At the r2SCAN level, an O atom (neighbours Ga at 1.93 Å (which has 4 O), Ga at 1.97 Å (5 O), Ga at 1.99 Å (3 O), Zn at 2.07 Å (4 O); 3.2 Å from the defect) at an O vacancy holding one H (charge 0; as H on metal; the missing O was bonded to 3 Ga; nearest metals Ga at 1.7 Å, Ga at 2.0 Å, Ga at 2.0 Å, Zn at 3.5 Å and Ga at 3.5 Å) in a-GaZnO (Ga:Zn = 2:1) (remark: not checked against measurements; a learned potential made the glass; this form is never the stable one in HSE06) shows an isotropic ¹⁷O hyperfine coupling of -58.0 MHz, a principal ¹⁷O hyperfine value (smallest in size) of -51.0 MHz, a principal ¹⁷O hyperfine value (middle in size) of -51.1 MHz and a principal ¹⁷O hyperfine value (largest in size) of -71.8 MHz.
At the r2SCAN level, an O atom (neighbours Ga at 1.79 Å (which has 3 O), Zn at 2.03 Å (4 O), In at 2.14 Å (3 O); 2.65 Å from the defect) at an O vacancy holding one H (charge 0; as H on metal; the missing O was bonded to 2 Ga and 1 Zn; nearest metals Ga at 1.8 Å, Ga at 1.8 Å, In at 3.0 Å, Zn at 3.1 Å and Zn at 4.0 Å) in reduced-density amorphous InGaZnO4 (ρ = 5.24 g cm⁻³) (remark: not checked against measurements; a learned potential made the glass; this form is never the stable one in HSE06) shows an isotropic ¹⁷O hyperfine coupling of -46.9 MHz, a principal ¹⁷O hyperfine value (smallest in size) of -36.4 MHz, a principal ¹⁷O hyperfine value (middle in size) of -37.0 MHz and a principal ¹⁷O hyperfine value (largest in size) of -67.4 MHz.